DFT results

crystal	symmetry	case	functional	remark	result
GeSi5N8	#6	neutral Ge-on-Si antisite defect (GeSi) (site 2 of 5), 28-atom supercell, referenced to the pure elements	PW91	doubtful: it includes the strain energy of another functional's geometry	formation enthalpy 3.03 eV
rock-salt ScP	Fm-3m	(110) surface, 5.6 Å film	PBEsol	-	density of states within about 0.2 eV of the Fermi energy 0.441 states/eV per atom
Cd5S4Se(11-20) surface	#160	thickness t = 4.2 Å	PW91	doubtful: it includes the strain energy of another functional's geometry	surface energy per unit area 0.33 J m-2
GeSi5	#44	-	PBE	-	formation enthalpy 0.02 eV/atom